DFT results

Q: What does PBE+D3(BJ) give for CrVS4 in No. 187?
A: The near-Fermi-level density of states (DOS, window half-width ≈ 0.2 eV) is 0.354 states/eV per atom, the spin polarisation near the Fermi level is -22.51 % and the max. atomic spin moment ms is 0.575 Bohr magnetons.

Q: What does LDA give for CuBiO2 in R-3m (remark: doubtful)?
A: The near-Fermi-level density of states (DOS, window half-width ≈ 0.2 eV) is 0.131 states/eV per atom.